{"compound": "hexagonal niobium disilicide", "space_group": "P6₂22", "system": "Al substitutional on Nb", "method": "optB86b-vdW on r²SCAN geometries", "remark": "not checked against measurements", "solution energy (against bulk Al and bulk Nb) [eV]": 3.07}